First-principles data

r²SCAN+rVV10 run on rhombohedral Ca1 N2 Sn2 (R3̄m, #166) finished: modulus of rigidity (G) = 25.8 GPa, E = 65.2 GPa, Poisson's ratio (μ) = 0.27, D_calc = 5.56 g/cm3, K = 33.2 GPa, universal anisotropic index = 7.9
r²SCAN+rVV10 run on orthorhombic Ag1 In1 Se1 Te1 (I2₁2₁2₁, #24) finished: modulus of rigidity (G) = 12.8 GPa, E = 35.3 GPa, Poisson's ratio (μ) = 0.38, D_calc = 5.86 g/cm3, K = 48.0 GPa, universal anisotropic index = 1.0
DFT (r2SCAN) run on 1212-type TlSr₂YCu₂O₇ finished: modulus of rigidity (G) = 67.2 GPa, E = 172 GPa, Poisson's ratio (μ) = 0.28, D_calc = 6.82 g/cm3, K = 130 GPa, universal anisotropic index = 0.30
DFT (r2SCAN) run on monoclinic Ca2 Co1 Si2 (C2/m, #12) finished: modulus of rigidity (G) = 44.1 GPa, E = 106 GPa, Poisson's ratio (μ) = 0.20, D_calc = 3.26 g/cm3, K = 57.0 GPa, universal anisotropic index = 0.90
DFT (r2SCAN) run on orthorhombic barium metaniobate (C222₁, #20) finished: modulus of rigidity (G) = 59.2 GPa, E = 148 GPa, Poisson's ratio (μ) = 0.25, D_calc = 5.61 g/cm3, K = 94.1 GPa, universal anisotropic index = 0.32; vs measured: BaNb2O6 (phase not stated): density = 5.44 g/cm³
r²SCAN+U run on Ca2VO4 (I-42d) finished: modulus of rigidity (G) = 32.1 GPa, E = 84.9 GPa, Poisson's ratio (μ) = 0.32, D_calc = 3.11 g/cm3, K = 78.9 GPa, universal anisotropic index = 0.26
DFT (r2SCAN) run on AlNbO4 (Pnc2) finished: modulus of rigidity (G) = 86.7 GPa, E = 229 GPa, Poisson's ratio (μ) = 0.32, D_calc = 5.04 g/cm3, K = 205 GPa, universal anisotropic index = 0.56
DFT (r2SCAN) run on cubic Al1 Hf1 Mo1 Nb1 (F4̄3m, #216) finished: modulus of rigidity (G) = 52.2 GPa, E = 142 GPa, Poisson's ratio (μ) = 0.36, D_calc = 9.30 g/cm3, K = 168 GPa, universal anisotropic index = 0.58
DFT (r2SCAN) run on TiFeNiGa (F-43m) finished: modulus of rigidity (G) = 87.3 GPa, E = 223 GPa, Poisson's ratio (μ) = 0.28, D_calc = 7.71 g/cm3, K = 168 GPa, universal anisotropic index = 0.57
DFT (r2SCAN) run on hexagonal C2 In1 Nb4 Sn1 (P6̄m2, #187) finished: modulus of rigidity (G) = 91.8 GPa, E = 233 GPa, Poisson's ratio (μ) = 0.27, D_calc = 8.24 g/cm3, K = 169 GPa, universal anisotropic index = 0.17
DFT (r2SCAN) run on orthorhombic In2 Pt2 Rh1 Zn1 Zr3 (Amm2, #38) finished: modulus of rigidity (G) = 44.3 GPa, E = 120 GPa, Poisson's ratio (μ) = 0.36, D_calc = 10.5 g/cm3, K = 136 GPa, universal anisotropic index = 2.8
r²SCAN+rVV10 run on BaMg2As2 (I4/mmm) finished: modulus of rigidity (G) = 24.8 GPa, E = 63.2 GPa, Poisson's ratio (μ) = 0.27, D_calc = 4.37 g/cm3, K = 45.9 GPa, universal anisotropic index = 1.3
r²SCAN+rVV10 run on monoclinic KNH₂ (potassium amide) (P2₁/m, #11) finished: modulus of rigidity (G) = 11.8 GPa, E = 29.8 GPa, Poisson's ratio (μ) = 0.26, D_calc = 1.80 g/cm3, K = 20.9 GPa, universal anisotropic index = 1.2; vs measured: density = 1.64 g/cm³ (298 K)
r²SCAN+rVV10 run on Ba2N2Se (C2/c) finished: modulus of rigidity (G) = 24.8 GPa, E = 62.9 GPa, Poisson's ratio (μ) = 0.27, D_calc = 4.98 g/cm3, K = 44.4 GPa, universal anisotropic index = 1.7
DFT (r2SCAN) run on tetragonal Al5 Ni1 Pd4 (P4/mmm, #123) finished: modulus of rigidity (G) = 63.6 GPa, E = 170 GPa, Poisson's ratio (μ) = 0.34, D_calc = 7.49 g/cm3, K = 173 GPa, universal anisotropic index = 1.5
r²SCAN+rVV10 run on hexagonal Cs1 Er1 S2 (P6₃/mmc, #194) finished: modulus of rigidity (G) = 29.7 GPa, E = 74.3 GPa, Poisson's ratio (μ) = 0.25, D_calc = 5.42 g/cm3, K = 49.3 GPa, universal anisotropic index = 0.03
DFT (r2SCAN) run on B4C (Cm) finished: modulus of rigidity (G) = 212 GPa, E = 495 GPa, Poisson's ratio (μ) = 0.17, D_calc = 2.54 g/cm3, K = 245 GPa, universal anisotropic index = 0.20; vs measured: B4C (B4C type, R-3m): Poisson's ratio = 0.207; B4C (R-3m): shear modulus = 188 GPa (ceramic, hot-pressed, 99.6% dense, resonance frequency), Young's modulus = 450 GPa (technical ceramic), bulk modulus = 240 GPa (ceramic, 298 K, sample density 2514 kg/m3, ultrasonic); B4C (rhombohedral, R-3m): density = 2.5 g/cm³
DFT (r2SCAN) run on tetragonal Ge2 Nb5 Sb1 (I4/mcm, #140) finished: modulus of rigidity (G) = 96.0 GPa, E = 245 GPa, Poisson's ratio (μ) = 0.28, D_calc = 8.63 g/cm3, K = 183 GPa, universal anisotropic index = 0.05
DFT (r2SCAN) run on orthorhombic N1 Rh1 Ti3 (Cmcm, #63) finished: modulus of rigidity (G) = 96.0 GPa, E = 248 GPa, Poisson's ratio (μ) = 0.29, D_calc = 6.47 g/cm3, K = 201 GPa, universal anisotropic index = 0.26
DFT (r2SCAN) run on tetragonal Cu4 Ti3 Zn1 (P4/mmm, #123) finished: modulus of rigidity (G) = 49.6 GPa, E = 133 GPa, Poisson's ratio (μ) = 0.34, D_calc = 6.97 g/cm3, K = 138 GPa, universal anisotropic index = 2.3
r²SCAN+rVV10 run on monoclinic Ag2 Hf1 Te3 (C2/m, #12) finished: modulus of rigidity (G) = 19.0 GPa, E = 49.6 GPa, Poisson's ratio (μ) = 0.30, D_calc = 7.82 g/cm3, K = 40.6 GPa, universal anisotropic index = 0.80
DFT (r2SCAN) run on monoclinic As1 Ir1 Zr2 (P2₁/m, #11) finished: modulus of rigidity (G) = 71.3 GPa, E = 185 GPa, Poisson's ratio (μ) = 0.30, D_calc = 9.75 g/cm3, K = 148 GPa, universal anisotropic index = 0.35
DFT (r2SCAN) run on YRu6P4 (P-6m2) finished: modulus of rigidity (G) = 114 GPa, E = 296 GPa, Poisson's ratio (μ) = 0.30, D_calc = 8.88 g/cm3, K = 248 GPa, universal anisotropic index = 0.11
DFT (r2SCAN) run on monoclinic Bi1 Ca2 O6 Sc1 (P2₁/c, #14) finished: modulus of rigidity (G) = 80.3 GPa, E = 204 GPa, Poisson's ratio (μ) = 0.27, D_calc = 5.56 g/cm3, K = 145 GPa, universal anisotropic index = 0.06
r²SCAN+rVV10 run on tetragonal ordered Hg₀.₅Cd₀.₅S (I4̄2d, #122) finished: modulus of rigidity (G) = 14.6 GPa, E = 40.5 GPa, Poisson's ratio (μ) = 0.39, D_calc = 6.19 g/cm3, K = 62.5 GPa, universal anisotropic index = 1.6
DFT (r2SCAN) run on hexagonal B1 Ce1 Ni4 (P6/mmm, #191) finished: modulus of rigidity (G) = 77.7 GPa, E = 202 GPa, Poisson's ratio (μ) = 0.30, D_calc = 8.64 g/cm3, K = 169 GPa, universal anisotropic index = 0.02
DFT (r2SCAN) run on Ba2PdInO6 (Fm-3m) finished: modulus of rigidity (G) = 77.2 GPa, E = 197 GPa, Poisson's ratio (μ) = 0.27, D_calc = 7.06 g/cm3, K = 144 GPa, universal anisotropic index = 0.06
DFT (r2SCAN) run on tetragonal Ca1 Pd3 Zr2 (P4/mmm, #123) finished: modulus of rigidity (G) = 30.8 GPa, E = 83.3 GPa, Poisson's ratio (μ) = 0.35, D_calc = 7.44 g/cm3, K = 94.4 GPa, universal anisotropic index = 0.50
DFT (r2SCAN) run on CaCuAgGe2 (I-4m2) finished: modulus of rigidity (G) = 36.5 GPa, E = 95.0 GPa, Poisson's ratio (μ) = 0.30, D_calc = 6.28 g/cm3, K = 79.0 GPa, universal anisotropic index = 0.30
DFT (r2SCAN) run on trigonal Mn1 Se2 Zn1 (P3m1, #156) finished: modulus of rigidity (G) = 20.7 GPa, E = 55.5 GPa, Poisson's ratio (μ) = 0.34, D_calc = 4.83 g/cm3, K = 57.4 GPa, universal anisotropic index = 0.23; vs measured: Zn0.5Mn0.5Se (alloy): bulk modulus = 55 GPa (ultrasonic); Zn0.5Mn0.5Se (alloy, wurtzite, P63mc): density = 4.7869 g/cm³ (X-ray density, X-ray diffraction)
DFT (r2SCAN) run on orthorhombic Ca1 N2 Ti1 (Pna2₁, #33) finished: modulus of rigidity (G) = 44.9 GPa, E = 119 GPa, Poisson's ratio (μ) = 0.33, D_calc = 3.28 g/cm3, K = 110 GPa, universal anisotropic index = 1.2
DFT (r2SCAN) run on tetragonal Hf2 Ir2 Y1 (I4/mmm, #139) finished: modulus of rigidity (G) = 35.4 GPa, E = 98.5 GPa, Poisson's ratio (μ) = 0.39, D_calc = 12.7 g/cm3, K = 148 GPa, universal anisotropic index = 0.87